the reactant complex of the gas-phase ligand exchange Cu(dmap)2 + Al(CH3)3 → Cu(dmap)(CH3) + Al(dmap)(CH3)2 (doublet; dmap: 1-dimethylamino-2-propoxide) was studied in ωB97X-D3(BJ), where its Al-O distance (bond that the reaction forms) equals 1.87 Å and its Al-O Mayer bond order (bond that the reaction forms) equals 0.51.

Within ωB97X-D3(BJ), the transition state of the gas-phase ligand exchange Rh(hfac)(CO)2 + Al(CH3)2Cl → RhCl(CO)2 + Al(hfac)(CH3)2 (singlet path; hfac: hexafluoroacetylacetonate) is found to have a Al-O distance (forming bond) of 1.94 Å and a Al-O Mayer bond order (forming bond) of 0.42.